1. isolated C adatom on Pd(111): DFT (PBEsol) shortest interatomic distance to Pd at the equilibrium adsorption site (lowest in energy) 1.86 Å, adsorption height at the most stable site, measured from the clean surface's topmost atom 0.91 Å, Bader charge at the most stable site -0.21 e, size of the adatom's Hirshfeld spin moment at its lowest-energy binding site 0.00 μ_B, ΔE$_{hcp}$-fcc -0.015 eV
2. Mo adatom on pseudomorphic 2 ML Pd/Ru(0001): r2SCAN+rVV10 (remark: functionals disagree on its spin; the added element's arrangement is assumed) shortest distance to an Pd atom at the transition state of the lowest-barrier hop 2.43 Å, z$_{TS}$ − z$_{top}$(clean) for the lowest-barrier hop 1.88 Å, Bader charge at the transition state for the most favourable hop 0.75 e, adatom spin moment magnitude (Hirshfeld) at the lowest-barrier hopping saddle point 3.22 μ_B
3. W adatom on a pseudomorphic monolayer of Pd on W(110): r2SCAN+rVV10 (remark: the added element's arrangement is assumed) shortest interatomic distance to Pd at the equilibrium adsorption site (lowest in energy) 2.39 Å, adsorption height at the most stable site, measured from the clean surface's topmost atom 1.54 Å, Bader charge at the most stable site 0.65 e, size of the adatom's Hirshfeld spin moment at its lowest-energy binding site 1.60 μ_B
4. single Cu adatom on the Mo(110) surface whose outermost layer is one-quarter Pd: r2SCAN+rVV10 (remark: the added element's arrangement is assumed) shortest interatomic distance to Pd at the equilibrium adsorption site (lowest in energy) 2.46 Å, adsorption height at the most stable site, measured from the clean surface's topmost atom 1.69 Å, Bader charge at the most stable site -0.18 e, size of the adatom's Hirshfeld spin moment at its lowest-energy binding site 0.00 μ_B